At the r2SCAN with HSE06 band edges level, EuSi$_{2}$ deposited on 3C-SiC(100) (remark: this method failed its lab check) shows a φ$_{Bn}$ of 0.06 eV and a φ$_{Bp}$ of 2.16 eV.